Computed values

orthorhombic YInGa₂N₄ (#47), at a pressure of 10 GPa | vdW-DF | calculated band gap: 0.00 eV
Zr6MnTe2 (P-62m), +3% biaxial strain in the (10-10) plane | PET-OMat-S (machine-learned potential) | strain energy per atom: 16.54 meV per atom | average in-plane normal stress (+ tensile, − compressive): 3.942 GPa
monoclinic ordered Si₀.₅Ge₂.₅P₄ (#6) | SevenNet-0 (machine-learned potential) | V/N: 23.2 Å³/atom
ZnSnP2 (P-4m2) | optB88-vdW (remark: without LO-TO splitting) | highest Γ-point phonon frequency: 317 cm⁻¹